scheelite-type BaMoO4 (I41/a), Ti substituting for Mo, 1 in 4 by r²SCAN → total magnetization of the cell 2 Bohr magnetons, largest atomic spin magnetic moment 0.691 Bohr magnetons
YAuAgIn, (110) film, about 10 Å thick, with Cd for the outermost Ag by TASK → electronic DOS in a window of about ±0.2 eV centered on the Fermi energy 0.410 states/eV per atom
CeCr2CSi2 (P4/mmm), neutral Ce vacancy, 24-atom cell, from the pure elements by PET-OMat-S (machine-learned potential) → E_form 4.20 eV
ordered Sn0.25Ge0.5Si0.25Se2 (P2) by r²SCAN → a-axis lattice constant 5.975 Å, b lattice parameter 9.681 Å, c lattice constant 5.990 Å